LiMn4N4 in I4/m | r2SCAN meta-GGA | shortest Mn–N bond length 1.91 Å | shortest Li–N bond length 2.54 Å